First-principles data

(0001)-oriented α-phase Al$_{2}$O$_{3}$ (initially adsorbate-free) with 2 Br substituted per O removed, at 2.9 O removed per nm², 1.37 nm² cell by r2SCAN+rVV10 (remark: a rebuilt layer, which a real surface needn't reach; from a provisional projection) → arithmetic mean of the Br-Al ICOHP over added Br atoms bonded to 1 Al -7.47 eV, ICOBI bond index of the Br–Al bonds, averaged over added Br with Al coordination number 1 1.00